First-principles data

r2SCAN with HSE06 band edges predicts that Nb on Ti's site in MgAl2TiO6 in R3 has a unpaired electrons (charge +1) of 0.00 and a unpaired electrons (charge 0) of 1. r2SCAN+rVV10 with HSE06 band edges gives the point defect V_Al in Mg2Al2Se5 in P-3m1 a unpaired electrons (charge +1) of 0.00, a unpaired electrons (charge -1) of 0.00, a unpaired electrons (charge -2) of 1 and a unpaired electrons (charge -3) of 0.00.